DFT results

Calculations on the band of the bend of OH bonded to two Hf (mixed with the bend of OH bonded to three Hf; the 4th highest in wavenumber of 4 such; one mode per cell) at the reacting site after the step O-H* + HfCl4 → O-HfCl3* + HCl on hydroxylated monoclinic HfO2(001), with 7.6 bridging OH per nm² (1.1 nm² cell) with rev-vdW-DF2 (remark: not checked against measurements; the product may have lower forms; less sure, as it couples to atoms that were held) yield an IR band intensity per simulation cell (electric field along the surface normal) of 19 km/mol.
With HSE06 on r²SCAN geometries, we obtain for an O atom (bonded to 3 In and 1 Ga at 2.11 to 2.32 Å) in amorphous oxide of In and Ga in the atomic ratio 2:1 (quenched sample no. 7, free of defects) (remark: such values missed their lab check; a learned potential made the glass) a ¹⁷O quadrupole coupling constant (C_Q) of -2.68 MHz.
With r²SCAN+rVV10//rev-vdW-DF2, we obtain for N2 on Ru(0001) with 1.9 preadsorbed MeCp ligands per nm² (lateral cell area: 1.59 nm²) (remark: the same calculation in rev-vdW-DF2 missed its lab check on clean surfaces; the clean surface's cell may differ in width) a change in E_ads with respect to the pristine surface (positive = less strongly bound) of -0.08 eV.
Calculations on IrCp(CO)2 adsorbed on Ir(111) precovered with 1.9 (Cp) per nm² (lateral cell area: 1.61 nm²) with optB88-vdW//rev-vdW-DF2 (remark: the same calculation in rev-vdW-DF2 missed its lab check on clean surfaces; an adsorbate's ring lies on the surface, and has nearly left its metal; the layer has a lower arrangement that the search missed) yield a binding energy to the surface (negative if bound) of -3.00 eV and a change in E_ads with respect to the pristine surface (positive = less strongly bound) of 0.45 eV.
Calculations on nickel incorporated on the gallium sublattice (NiGa) in luzonite Ga3AlAs4 (P-43m, cubic) (ordered alloy, at the chemical-potential limit that minimizes the defect formation energy, μ_Ni = -0.36 eV and μ_Ga = -0.67 eV referenced to the elements) with r²SCAN with HSE06 band edges (remark: not checked against measurements) yield a formation energy E_f of the defect with charge 0 for a Fermi level at the top of the valence band of 1.49 eV, a formation energy E_f of the defect with charge -1 for a Fermi level at the top of the valence band of 2.05 eV, a formation energy E_f of the defect with charge -2 for a Fermi level at the top of the valence band of 3.47 eV, a formation energy E_f of the defect with charge -3 for a Fermi level at the top of the valence band of 5.48 eV and a defect formation energy with EF halfway between the VBM and CBM of 1.22 eV.
Calculations on nitrogen incorporated on the oxygen sublattice (NO) in cubic Sc2O3 (Ia-3, cubic) (charge +2, C1 symmetry, local vibrational mode: the only one, mainly a stretch of O-N) with r2SCAN (remark: its lab check passed, but had no case like this) yield a vibrational frequency in the harmonic approximation of 1038 1/cm, a harmonic vibrational frequency with the defect's ¹⁴N replaced by ¹⁵N of 1019 1/cm and a harmonic frequency ω with an O atom 1.38 Å away from the defect's N labeled as ¹⁸O instead of ¹⁶O of 1012 1/cm.
With r2SCAN, we obtain for an O atom (bonded to 1 In and 3 Ga; 3.46 Å from the defect) at an O vacancy (charge +2; the missing O was bonded to 1 In and 2 Ga; nearest metals Ga at 2.6 Å, In at 2.6 Å, Ga at 2.8 Å, Ga at 3.0 Å and Ga at 3.2 Å) in In-Ga-Zn oxide (amorphous, 1:4:1 metal atomic ratio) (remark: such values missed their lab check; a learned potential made the glass; the sign means little, as η is near 1) a ¹⁷O quadrupole coupling constant (C_Q) of -3.40 MHz and an asymmetry ηQ of the quadrupole coupling tensor of 0.99.
With HISS, we obtain for the carbon-vacancy pair (CN–VAl) in wurtzite AlN (P63mc, hexagonal) (total magnetization (μB): 0 for q = +2, 1 for q = +1) (remark: it has rearranged away from the named sites; the same atoms are lower as another defect; one charge is never the lowest (negative U); an unsure charge correction; this method missed its lab check) a (1+/2+) charge transition level above the VBM of 3.22 eV and a (1+/2+) charge transition level below the CBM of 3.40 eV.